{"compound": "Ti2HfVN4", "space_group": "R3m", "system": "+1.5% biaxial strain in the (0001) plane", "method": "MACE-MPA-0 (machine-learned potential)", "strain energy per atom [meV/atom]": 5.573, "average in-plane normal stress (+ tensile, − compressive) [GPa]": 5.999}
{"compound": "Pb4Cd2Te5Se", "space_group": "C2/m, monoclinic", "system": "(001) in-plane biaxial strain of -2%", "method": "PBEsol", "strain energy per atom [meV/atom]": 4.732, "average in-plane normal stress (+ tensile, − compressive) [GPa]": -1.265}
{"compound": "TaP", "space_group": "I41md", "system": "+1.6% uniaxial strain along [110], other dimensions held", "method": "LAK", "strain energy per atom [meV/atom]": 5.710, "longitudinal stress in uniaxial tension (+) or compression (−) [GPa]": 6.962}
{"compound": "Cu2ZnSnSe2Te2", "space_group": "C2, monoclinic", "system": "+2.25% uniaxial deformation along [001], cell otherwise fixed", "method": "r²SCAN", "strain energy per atom [meV/atom]": 2.966, "longitudinal stress in uniaxial tension (+) or compression (−) [GPa]": 1.719}